At the r2SCAN+rVV10 level, a neutral S atom on Si's site in H-covered Si(001)-2×1, strained by −3.0% in its plane (2.22 nm² cell) (remark: a carrier lies partly on the slab's underside; a state is metallic, and so sensitive to the k-mesh) shows a Hirshfeld charge of the S atom (in the top atomic layer, without that site's H) of -0.01 e.